Q: What does B2GP-PLYP-D3(BJ)//ωB97X-D3(BJ) give for the loss of CO from Ir(SiH3)(CO)2 to give Ir(SiH3)(CO) in the gas phase (remark: not checked against measurements)?
A: The D_0 is 2.10 eV.

Q: What does ωB97M-V//ωB97X-D3(BJ) give for the splitting of a free OsOF3 molecule into neutral OsOF2 and F fragments (remark: not checked against measurements)?
A: The D_0 is 3.48 eV.

Q: What does r²SCAN-D4//ωB97X-D3(BJ) give for the splitting of a free C3F6 molecule into neutral CF3CFCF and F fragments (parent molecule: hexafluoropropene) (remark: not checked against measurements)?
A: The D_0 is 5.30 eV.

Task: estimate the ωB97M-V//ωB97X-D3(BJ) result for the splitting of a free MoCl4(NH2) molecule into neutral MoCl3(NH2) and Cl fragments (remark: not checked against measurements).
Answer: D_0 2.33 eV

Q: What does B2GP-PLYP-D3(BJ)//ωB97X-D3(BJ) give for the gas-phase dissociation YBr2(NH2) → YBr2 + NH2 (remark: not checked against measurements)?
A: The D_0 is 4.25 eV.

Task: estimate the r²SCAN-D4//ωB97X-D3(BJ) result for the gas-phase dissociation nBuNH2 → NH2CH2CH2 + C2H5 (parent molecule: butylamine) (remark: not checked against measurements).
Answer: D_0 3.32 eV

Task: estimate the CCSD(T)//ωB97X-D3(BJ) result for the gas-phase dissociation MoF5(NH2) → MoF5 + NH2 (remark: not checked against measurements; some of this molecule's thresholds have a large triples correction).
Answer: D_0 2.28 eV

Q: What does r²SCAN-D4//ωB97X-D3(BJ) give for the gas-phase dissociation i-C3F7I → i-C3F7 + I (parent molecule: heptafluoro-2-iodopropane) (remark: not checked against measurements)?
A: The D_0 is 1.98 eV.

Q: What does ωB97M-V//ωB97X-D3(BJ) give for the Zr–H bond in gas-phase ZrH (remark: not checked against measurements; a ground state's spin is unsure; an atom's spin-orbit lowering may be too small)?
A: The D_0 is 2.50 eV.

Q: What does CCSD(T)//ωB97X-D3(BJ) give for the gas-phase dissociation tBuNH2 → tBu + NH2 (parent molecule: tert-butylamine) (remark: not checked against measurements)?
A: The D_0 is 3.63 eV.

Q: What does CCSD(T)//ωB97X-D3(BJ) give for the splitting of a free SrF2 molecule into neutral SrF and F fragments (remark: not checked against measurements)?
A: The D_0 is 5.87 eV.

Q: What does B2GP-PLYP-D3(BJ)//ωB97X-D3(BJ) give for the gas-phase dissociation Mo(PhEt)(CO)2 → Mo(CO)2 + PhEt (PhEt: ethylbenzene) (remark: not checked against measurements; a ground state's spin is unsure)?
A: The D_0 is 3.43 eV.